Calculated properties

Compound  Functional  Remark  Result
cubic ErSb(100) on W(110) [Im-3m]  r²SCAN+rVV10  -  work of separation 2.63 J m-2; minimum interfacial distance 2.71 Å; contact potential difference Φ(film) − Φ(substrate) -0.838 eV
tetragonal InGaAs2(001) [zincblende (100)] on tetragonal Ga2AsP(100) [zincblende (110)]  r²SCAN+rVV10  -  work of separation 0.857 J m-2; minimum interfacial distance 2.35 Å; interface dipole -1.02 eV
cubic BaSe(100) on orthorhombic Ca3VN3(100)  r²SCAN+rVV10  -  work of separation 0.731 J m-2; minimum interfacial distance 2.74 Å; interface dipole 0.429 eV
R-3m KLaO2(0001) on P63/mmc BN(0001)  r²SCAN+rVV10  -  work of separation 0.188 J m-2; minimum interfacial distance 3.27 Å; interface dipole 0.0260 eV
orthorhombic CaAg(010) on orthorhombic SrCO3(001)  r²SCAN+rVV10  this method failed a lab check: work of separation  work of separation 0.637 J m-2
tetragonal PbTiO3(210) on monoclinic Li3TaO4(001)  r²SCAN+rVV10  -  work of separation 1.51 J m-2; minimum interfacial distance 1.86 Å; interface dipole -0.0482 eV
cubic LaMg2(100) on W(110) [Im-3m], fit 4  r²SCAN+rVV10  -  work of separation 2.77 J m-2; minimum interfacial distance 2.54 Å; contact potential difference Φ(film) − Φ(substrate) -2.10 eV
cubic CdO(100) on trigonal ZrSe2(0001)  r²SCAN+rVV10  -  work of separation 0.505 J m-2; minimum interfacial distance 2.96 Å; interface dipole -0.475 eV
cubic Ag(111) on cubic InAs(111)A  r²SCAN+rVV10  this method failed a lab check: work of separation  work of separation 1.05 J m-2
Pm-3m YB6(110) on Cm InGa3N4(010) [wurtzite (11-20)]  r²SCAN+rVV10  this method failed a lab check: work of separation  work of separation 2.45 J m-2
Nb(110) bonded to Zr-terminated SrZrO3(101)  r²SCAN+rVV10  this method failed a lab check: a work of adhesion's change between two substrates  work of separation 1.80 J m-2; work of adhesion W_ad (at most 2γ_metal) 1.80 J m-2; θ_c 106 deg
I-4 ZnGa2Se4(100) on Cm InGa3N4(010) [wurtzite (11-20)]  r²SCAN+rVV10  -  work of separation 0.660 J m-2; minimum interfacial distance 1.95 Å; interface dipole 0.834 eV
P63/mmc SrCuAs(0001) on R-3c Al2O3(0001)  r²SCAN+rVV10  -  work of separation 1.54 J m-2; minimum interfacial distance 2.42 Å; interface dipole 0.635 eV
I4/mmm Sr2ZnN2(001) on Fd-3m Ge(110), fit 2  r²SCAN+rVV10  -  work of separation 0.680 J m-2; minimum interfacial distance 3.14 Å; interface dipole -2.76 eV
Immm RbO(011) on I-42d CuGaS2(110)  r²SCAN+rVV10  -  work of separation 0.273 J m-2; minimum interfacial distance 3.25 Å; interface dipole -2.10 eV
hexagonal Mg(0001) on tetragonal Sr2Nb5O9(001)  r²SCAN+rVV10  -  work of separation 0.988 J m-2; minimum interfacial distance 1.99 Å; contact potential difference Φ(film) − Φ(substrate) 0.893 eV
orthorhombic Ag3Sn(001) on cubic LiBr(100)  r²SCAN+rVV10  this method failed a lab check: work of separation  work of separation 0.313 J m-2
tetragonal Mg2NF(001) on hexagonal YSF(10-10)  r²SCAN+rVV10  -  work of separation 0.647 J m-2; minimum interfacial distance 2.18 Å; interface dipole -0.996 eV
cubic Ge(110) on tetragonal Mg2NF(001), fit 3  r²SCAN+rVV10  -  work of separation 0.743 J m-2; minimum interfacial distance 2.04 Å; interface dipole 1.91 eV
cubic PdAs2(110) on orthorhombic KCuO2(110)  r²SCAN+rVV10  this method failed a lab check: work of separation  work of separation 0.369 J m-2
cubic ThN(100) on hexagonal YSi2(10-10)  r²SCAN+rVV10  -  work of separation 2.08 J m-2; minimum interfacial distance 1.83 Å; contact potential difference Φ(film) − Φ(substrate) -2.15 eV
monoclinic Co2Al9(101) on hexagonal V2AlC(0001)  r²SCAN+rVV10  -  work of separation 4.18 J m-2; minimum interfacial distance 2.29 Å; contact potential difference Φ(film) − Φ(substrate) -0.660 eV
cubic LiI(111) on rhombohedral Al2O3(0001)  r²SCAN+rVV10  -  work of separation 1.18 J m-2; minimum interfacial distance 1.89 Å; interface dipole -0.760 eV
hexagonal NbB2(0001) on cubic SnF3(111), fit 2  r²SCAN+rVV10  this method failed a lab check: work of separation  work of separation 1.67 J m-2